MS-PBEl predicts that CaLa2Si2 in P4/mbm has an average DOS within approximately ±0.4 eV of the Fermi level of 0.463 states/eV per atom.

r2SCAN+rVV10 predicts that a Si atom occupying an As lattice site (SiAs) in SnPd2SrAs in No. 67 (1-in-6 replacement) has an average DOS within approximately ±0.4 eV of the Fermi level of 0.456 states/eV per atom.

DFT-r2SCAN predicts that MoNbW6Ta2 in No. 38 has an average DOS within approximately ±0.4 eV of the Fermi level of 0.458 states/eV per atom, a GH of 117.6 GPa, a Hill-averaged Young's modulus of 308.9 GPa, an alloy formation enthalpy from the Fmm2 parent compounds TaW3Mo and TaW3Nb of -17.20 meV atom⁻¹, a Poisson's ratio (Hill) of 0.313 and a longitudinal wave speed cL in a polycrystal of 5.078 km/s.

DFT-HSE06 gives a Cd atom occupying a Zr lattice site (CdZr) in CrB-type ZrSi (25% Cd substitution) an average DOS within approximately ±0.4 eV of the Fermi level of 0.363 states/eV per atom.